Simulation summary

* CaLa4Te5 (I4/m): r2SCAN+rVV10 mean atoms-in-molecules (AIM) charge on Ca 1.43 e, mean atoms-in-molecules (AIM) charge on La 1.50 e, mean atoms-in-molecules (AIM) charge on Te -1.49 e
* monoclinic Y₂Co₃Ru₃B₄ (P2/m): r2SCAN meta-GGA mean atoms-in-molecules (AIM) charge on Y 1.66 e, mean atoms-in-molecules (AIM) charge on Co -0.09 e, mean atoms-in-molecules (AIM) charge on Ru -0.47 e, mean atoms-in-molecules (AIM) charge on B -0.41 e
* monoclinic C₂₀H₁₀Cl₂N₂ (C2/c): r2SCAN+rVV10 mean atoms-in-molecules (AIM) charge on C 0.11 e, mean atoms-in-molecules (AIM) charge on H 0.07 e, mean atoms-in-molecules (AIM) charge on N -1.27 e, mean atoms-in-molecules (AIM) charge on Cl -0.22 e
* Li2MgSiSe4 (Pmn21): r2SCAN meta-GGA mean atoms-in-molecules (AIM) charge on Li 0.88 e, mean atoms-in-molecules (AIM) charge on Mg 1.65 e, mean atoms-in-molecules (AIM) charge on Si 2.29 e, mean atoms-in-molecules (AIM) charge on Se -1.43 e
* tetragonal ZrAuSn₂ (P4/nmm): r2SCAN meta-GGA mean atoms-in-molecules (AIM) charge on Zr 1.39 e, mean atoms-in-molecules (AIM) charge on Au -0.74 e, mean atoms-in-molecules (AIM) charge on Sn -0.32 e
* tetragonal YIrAl₅ (P4/mmm): r2SCAN meta-GGA mean atoms-in-molecules (AIM) charge on Y 1.34 e, mean atoms-in-molecules (AIM) charge on Ir -5.18 e, mean atoms-in-molecules (AIM) charge on Al 0.77 e
* LiMgAlH6 (P321): r2SCAN meta-GGA mean atoms-in-molecules (AIM) charge on Li 0.88 e, mean atoms-in-molecules (AIM) charge on Mg 1.69 e, mean atoms-in-molecules (AIM) charge on Al 2.38 e, mean atoms-in-molecules (AIM) charge on H -0.83 e
* orthorhombic MnAu₅Al₂ (Pbam): r2SCAN meta-GGA mean atoms-in-molecules (AIM) charge on Mn 1.02 e, mean atoms-in-molecules (AIM) charge on Au -0.92 e, mean atoms-in-molecules (AIM) charge on Al 1.80 e
* hexagonal Zr (P6₃/mmc): r2SCAN meta-GGA mean atoms-in-molecules (AIM) charge on Zr 0.02 e
* TaMo2O6 (P42nm): r2SCAN+U mean atoms-in-molecules (AIM) charge on Ta 3.04 e, mean atoms-in-molecules (AIM) charge on Mo 2.22 e, mean atoms-in-molecules (AIM) charge on O -1.25 e
* tetragonal Sc₂HfAs₃ (I4/mmm): r2SCAN meta-GGA mean atoms-in-molecules (AIM) charge on Sc 1.65 e, mean atoms-in-molecules (AIM) charge on Hf 1.81 e, mean atoms-in-molecules (AIM) charge on As -1.70 e
* tetragonal Y₅Ru₄Cu (P4/mmm): r2SCAN meta-GGA mean atoms-in-molecules (AIM) charge on Y 1.50 e, mean atoms-in-molecules (AIM) charge on Ru -1.59 e, mean atoms-in-molecules (AIM) charge on Cu -1.17 e
* tetragonal TiTaPdCu (P4mm): r2SCAN meta-GGA mean atoms-in-molecules (AIM) charge on Ti 1.30 e, mean atoms-in-molecules (AIM) charge on Ta 0.16 e, mean atoms-in-molecules (AIM) charge on Pd -1.00 e, mean atoms-in-molecules (AIM) charge on Cu -0.46 e
* thortveitite-type Cd₂As₂O₇: r2SCAN meta-GGA mean atoms-in-molecules (AIM) charge on Cd 1.44 e, mean atoms-in-molecules (AIM) charge on As 2.88 e, mean atoms-in-molecules (AIM) charge on O -1.24 e
* rhombohedral CaY₄Se₅ (R-3m): r2SCAN meta-GGA mean atoms-in-molecules (AIM) charge on Ca 1.46 e, mean atoms-in-molecules (AIM) charge on Y 1.69 e, mean atoms-in-molecules (AIM) charge on Se -1.65 e
* monoclinic Sr₆ZnOs₂O₁₂ (C2/m): r2SCAN meta-GGA mean atoms-in-molecules (AIM) charge on Sr 1.60 e, mean atoms-in-molecules (AIM) charge on Zn 1.38 e, mean atoms-in-molecules (AIM) charge on Os 2.29 e, mean atoms-in-molecules (AIM) charge on O -1.30 e
* cubic HfPdCuZn (F-43m): r2SCAN meta-GGA mean atoms-in-molecules (AIM) charge on Hf 1.69 e, mean atoms-in-molecules (AIM) charge on Pd -1.19 e, mean atoms-in-molecules (AIM) charge on Cu -0.57 e, mean atoms-in-molecules (AIM) charge on Zn 0.07 e
* orthorhombic Ca₃Pd₃Al (Cmcm): r2SCAN meta-GGA mean atoms-in-molecules (AIM) charge on Ca 1.35 e, mean atoms-in-molecules (AIM) charge on Pd -1.70 e, mean atoms-in-molecules (AIM) charge on Al 1.07 e
* Mn2(SO3)(OH)2 (Pnma): r2SCAN+U mean atoms-in-molecules (AIM) charge on Mn 1.58 e, mean atoms-in-molecules (AIM) charge on H 0.56 e, mean atoms-in-molecules (AIM) charge on S 2.61 e, mean atoms-in-molecules (AIM) charge on O -1.38 e
* tetragonal Mg₂Rh (I4/mmm): r2SCAN meta-GGA mean atoms-in-molecules (AIM) charge on Mg 1.47 e, mean atoms-in-molecules (AIM) charge on Rh -2.94 e
* tetragonal V₂CoB₂ (P4/mbm): r2SCAN meta-GGA mean atoms-in-molecules (AIM) charge on V 1.22 e, mean atoms-in-molecules (AIM) charge on Co -0.25 e, mean atoms-in-molecules (AIM) charge on B -1.09 e
* BiMnO(PO4) (P-1): r2SCAN+U mean atoms-in-molecules (AIM) charge on Bi 1.98 e, mean atoms-in-molecules (AIM) charge on Mn 1.60 e, mean atoms-in-molecules (AIM) charge on P 3.86 e, mean atoms-in-molecules (AIM) charge on O -1.49 e
* anhydrous carnotite (KUVO₆): r2SCAN meta-GGA mean atoms-in-molecules (AIM) charge on K 0.91 e, mean atoms-in-molecules (AIM) charge on U 3.06 e, mean atoms-in-molecules (AIM) charge on V 2.28 e, mean atoms-in-molecules (AIM) charge on O -1.04 e
* monoclinic La₄P₂SeBr (P2/m): r2SCAN+rVV10 mean atoms-in-molecules (AIM) charge on La 1.55 e, mean atoms-in-molecules (AIM) charge on P -1.92 e, mean atoms-in-molecules (AIM) charge on Se -1.45 e, mean atoms-in-molecules (AIM) charge on Br -0.90 e
* tetragonal Ce₄O₄I₃Br (P4mm): r2SCAN+rVV10 mean atoms-in-molecules (AIM) charge on Ce 2.04 e, mean atoms-in-molecules (AIM) charge on O -1.33 e, mean atoms-in-molecules (AIM) charge on I -0.69 e, mean atoms-in-molecules (AIM) charge on Br -0.75 e
* monoclinic AuSnTe₄ (P2/m): r2SCAN+rVV10 mean atoms-in-molecules (AIM) charge on Au -0.22 e, mean atoms-in-molecules (AIM) charge on Sn 0.74 e, mean atoms-in-molecules (AIM) charge on Te -0.13 e
* tetragonal Zr₂FeIn (P4/mmm): r2SCAN meta-GGA mean atoms-in-molecules (AIM) charge on Zr 1.09 e, mean atoms-in-molecules (AIM) charge on Fe -1.20 e, mean atoms-in-molecules (AIM) charge on In -0.99 e
* tetragonal BaYMg₂ (P4/mmm): r2SCAN meta-GGA mean atoms-in-molecules (AIM) charge on Ba 0.87 e, mean atoms-in-molecules (AIM) charge on Y 0.87 e, mean atoms-in-molecules (AIM) charge on Mg -0.87 e
* monoclinic Nb₂PdTe₅ (C2/m): r2SCAN+rVV10 mean atoms-in-molecules (AIM) charge on Pd -0.17 e, mean atoms-in-molecules (AIM) charge on Nb 1.21 e, mean atoms-in-molecules (AIM) charge on Te -0.45 e
* orthorhombic NbPdPt (Imm2): r2SCAN meta-GGA mean atoms-in-molecules (AIM) charge on Nb 1.35 e, mean atoms-in-molecules (AIM) charge on Pd -0.47 e, mean atoms-in-molecules (AIM) charge on Pt -0.88 e
* orthorhombic Sr₂Mg₃ (Cmce): r2SCAN meta-GGA mean atoms-in-molecules (AIM) charge on Sr 1.20 e, mean atoms-in-molecules (AIM) charge on Mg -0.80 e
* tetragonal Sr₈Sb₅Te (I-4): r2SCAN+rVV10 mean atoms-in-molecules (AIM) charge on Sr 1.38 e, mean atoms-in-molecules (AIM) charge on Sb -1.91 e, mean atoms-in-molecules (AIM) charge on Te -1.52 e